First-principles data

With WC, we obtain for MgInBi (F$\bar{4}$3m, No. 216) an energy of formation of -0.08 eV per atom.